Calculated properties

| formula | case | functional | remark | result |
|---|---|---|---|---|
| dried amorphous SiO₂ substrate with exposed, strained silicon sites and 1.4 × 10¹⁴ free OH groups per cm² | O atom (bonded to Ru, and to Si of the surface) of intact adsorbed RuO4, at a coverage of 0.69/nm² | r2SCAN ΔSCF on r2SCAN+rVV10 geometries | its lab check passed, but had no case like this; one small patch, and a learned potential made the glass; the surface is metastable, as it has a lower form; less sure, as electrons probably drifted into a level that the hole pulls down | O 1s binding energy (referenced to the vacuum level of the adsorbate-free surface, calibrated to one measured line) 538.53 eV; O 1s core-level shift with respect to the substrate line 0.36 eV; final-state contribution to the O 1s core-level shift relative to the substrate peak -1.71 eV |
| hydroxyl-terminated α-Al₂O₃(0001) at a bridging OH coverage of 15.3 nm⁻² | surface O atom (bonded to 2 Al, and to Al of the adsorbate; level with the adsorbate-free surface's top heavy atom) beside the adsorbed product of the step O-H* + AlMe2Cl → O-AlMeCl* + CH4, at a coverage of 0.73/nm² | HSE06 ΔSCF on r2SCAN+rVV10 geometries | its lab check passed, but had no case like this; the product may have lower forms | O 1s binding energy (referenced to the vacuum level of the adsorbate-free surface, calibrated to one measured line) 533.92 eV; O 1s core-level shift with respect to the substrate line -0.23 eV |
| amorphous HfO2 with 6.7 OH per nm² | O atom (bonded to H and C, and to Hf of the surface; donating an H bond to O) of intact adsorbed BuOH, coverage 0.84 per nm² | r2SCAN ΔSCF on r2SCAN+rVV10 geometries | its lab check passed, but had no case like this; one small patch, and a learned potential made the glass | O 1s binding energy (referenced to the vacuum level of the adsorbate-free surface, calibrated to one measured line) 537.50 eV; O 1s core-level shift with respect to the substrate line 3.15 eV; O 1s CLS in the initial-state approximation, relative to the substrate peak 1.75 eV; final-state contribution to the O 1s core-level shift relative to the substrate peak 1.40 eV |